Computed values

formula	space group	case	functional	remark	result	expt.
V-Cu compound V7Cu	I4/mmm, tetragonal	-	r2SCAN	-	density of states within about 0.2 eV of the Fermi energy 1.156 states/eV per atom	-
Nb-Ru-Ir-Cu compound NbRuIrCu	Pmmm, orthorhombic	(001) biaxial strain, ε = +1.2%	rMGGAC	-	density of states within about 0.2 eV of the Fermi energy 0.885 states/eV per atom; average vF 2.948 10⁵ m/s	-
CdV2S6	C2/m	-	MS0	doubtful	density of states within about 0.2 eV of the Fermi energy 0.276 states/eV per atom	-
Al-Mo compound AlMo5	Cmmm, orthorhombic	(010) biaxial strain, ε = +1.5%	HSEsol	-	density of states within about 0.2 eV of the Fermi energy 0.651 states/eV per atom; E(ε) − E(0) 8.671 meV/atom; ⟨σ∥⟩ (tension positive) 5.924 GPa	-
Ca-Pd-Zn compound Ca2Pd2Zn	Immm, orthorhombic	applied [010]–[100] shear of +3.6%	r2SCAN	-	density of states within about 0.2 eV of the Fermi energy 0.396 states/eV per atom; E(ε) − E(0) 3.009 meV/atom; σ_shear 1.338 GPa	-
Nb-Ni-Al compound NbNi2Al	P4/mmm, tetragonal	-	AM05	-	density of states within about 0.2 eV of the Fermi energy 0.680 states/eV per atom	-
ordered ScAs0.5Sb0.5	R-3m, rhombohedral	-	PBEsol	-	density of states within about 0.2 eV of the Fermi energy 0.199 states/eV per atom; average vF 6.664 10⁵ m/s	-
Ti2MnIr2PdGa2	P-4m2, tetragonal	-	r2SCAN	-	density of states within about 0.2 eV of the Fermi energy 0.287 states/eV per atom	-
La-Pd-Pb compound LaPd6Pb	P4/mmm, tetragonal	-	r2SCAN	-	density of states within about 0.2 eV of the Fermi energy 0.246 states/eV per atom; VRH shear modulus G 45.51 GPa; Young's modulus (Voigt–Reuss–Hill average) 122.3 GPa; c11 180.1 GPa; c12 99.47 GPa; c13 108.3 GPa	-
Fe-Co-Pt-Ni compound Fe4Co2PtNi3	Amm2, orthorhombic	at a pressure of 3 GPa	r2SCAN	-	density of states within about 0.2 eV of the Fermi energy 0.668 states/eV per atom; spin polarisation near the Fermi level -62.14 %; maximum local spin moment 3.048 μB	-
Fe-Rh-Cu compound FeRhCu	P4/nmm, tetragonal	at the lattice parameters of FeRhPd	SCAN+rVV10	-	density of states within about 0.2 eV of the Fermi energy 0.949 states/eV per atom; spin polarisation near the Fermi level -22.76 %; maximum local spin moment 3.135 μB	-
Ir7Al	Fm-3m	-	M06-SX	-	density of states within about 0.2 eV of the Fermi energy 0.538 states/eV per atom	-
Ta-W-Ga compound Ta2W3Ga	Cmmm, orthorhombic	-	BEEF-vdW	-	density of states within about 0.2 eV of the Fermi energy 0.648 states/eV per atom	-
L12 TaRh3	-	-	LDA	-	density of states within about 0.2 eV of the Fermi energy 0.544 states/eV per atom; average vF 5.254 10⁵ m/s; VRH shear modulus G 177.2 GPa; Young's modulus (Voigt–Reuss–Hill average) 447.7 GPa; c11 485.3 GPa; c12 229.8 GPa	-
W-Nb-Al compound WNb5Al2	P-4m2, tetragonal	at the lattice parameters of WMo5Al2	r2SCAN	-	density of states within about 0.2 eV of the Fermi energy 1.117 states/eV per atom	-
Cr-V-Al compound Cr3VAl4	P4/mmm, tetragonal	-	WC	-	density of states within about 0.2 eV of the Fermi energy 0.803 states/eV per atom; spin polarisation near the Fermi level -8.20 %; maximum local spin moment 2.506 μB	-
K2NiF4-type La2NiO4	-	uniaxial strain ∥ [001]: +3%	r2SCAN	not the ground state	density of states within about 0.2 eV of the Fermi energy 0.106 states/eV per atom; spin polarisation near the Fermi level -36.88 %; maximum local spin moment 1.645 μB; axial stress under uniaxial loading (tensile positive) 6.029 GPa	unstrained La2NiO4 (phase not stated): ordered moment 1.68 μB (for Ni, neutron diffraction)
SnVMoS6 (tin vanadium molybdenum sulfide)	P3m1, trigonal	at a pressure of 4 GPa	r²SCAN+SOC	-	density of states within about 0.2 eV of the Fermi energy 0.274 states/eV per atom; maximum local spin moment 1.265 μB; largest magnitude of the atomic orbital moment μL 0.017 μB	-
ZrCo2Ga	Fm-3m	on the lattice of ZrPd2Ga	PBEsol	-	density of states within about 0.2 eV of the Fermi energy 0.536 states/eV per atom; average vF 3.100 10⁵ m/s; spin polarisation near the Fermi level 54.37 %; maximum local spin moment 0.722 μB	-
Cu2Ge2PBi3	C2, monoclinic	at the lattice parameters of Cu2Sn2PBi3	r2SCAN	-	density of states within about 0.2 eV of the Fermi energy 0.251 states/eV per atom	-
Ti3S4Te2	P-3m1, trigonal	(0001) biaxial strain, ε = -1.5%	HSE06+D3(BJ)	-	density of states within about 0.2 eV of the Fermi energy 0.235 states/eV per atom	-
Ni-Pd compound Ni5Pd	P4/mmm, tetragonal	non-spin-polarized	WC	-	density of states within about 0.2 eV of the Fermi energy 2.716 states/eV per atom	-
Zr3PtNiZnAl3	P-6, hexagonal	-	PBEsol	-	density of states within about 0.2 eV of the Fermi energy 0.425 states/eV per atom; VRH shear modulus G 71.75 GPa; Young's modulus (Voigt–Reuss–Hill average) 184.4 GPa; c11 224.2 GPa; c12 89.37 GPa; c13 117.1 GPa	-
niobium monoxide	Pm-3m, cubic	applied [001]–[110] shear of +4.5%	SCAN	-	density of states within about 0.2 eV of the Fermi energy 0.338 states/eV per atom; E(ε) − E(0) 9.149 meV/atom; σ_shear 5.298 GPa	-